DFT results

Q: What does r²SCAN+rVV10 give for initially bare (110)-oriented rutile SnO2 after a surface uptake of 3.1 × 10¹⁴ HF/cm² (in-plane supercell area: 1.29 nm2) (remark: from a provisional projection; sensitive to the slab's thickness)?
A: The mean F-Sn ICOHP (added F bonded to 1 Sn) is -5.26 eV and the mean F-Sn bond order ICOBI (added F bonded to 1 Sn) is 0.50.